We ran r²SCAN on Mg2GeS4 in I-42m, #121 and found that its formation enthalpy is -1.13 eV/atom. When TiMoPtAl in Pmmm, #47 is calculated with vdW-DF3-opt1 (remark: doubtful: it includes the strain energy of another functional's geometry), the formation enthalpy is -0.65 eV/atom. We ran r²SCAN on PbMgSnS3 in P3m1, #156 (remark: doubtful: it includes the strain energy of another functional's geometry) and found that its formation enthalpy is -0.86 eV/atom. When ScInCl4Br2 in C2, #5 is calculated with r²SCAN (remark: doubtful: it includes the strain energy of another functional's geometry), the formation enthalpy is -1.82 eV/atom.